Calculations on an isolated slab with 6 metal-atom layers built from bulk ferroelectric Pca21 Hf$_{0.5}$Zr$_{0.5}$O$_{2}$ in the (001) orientation ([001] polar axis, Hf and Zr on alternating atomic planes, adsorption of 2 H$_{2}$O per face plus transfer of 1 H⁺ from the positive to the negative face in each 26 Å² cell) with r²SCAN+rVV10 (remark: the same calculation in HSE06 missed its lab check; sensitive to the arrangement of H; the k-mesh can miss a band edge) yield a depth of the bulk valence band maximum below the vacuum level of the positive polar face of 6.02 eV and a bulk-referenced IP on the negative side of the polarization of 5.48 eV.
Calculations on interstitial phosphorus (P$_\text{i}$) in diamond (C) with HSE (remark: a lower state may be missing; this method missed its lab check) yield an upper limit of the stable charge-state range of 1 e and a lower limit of the stable charge states of -1 e.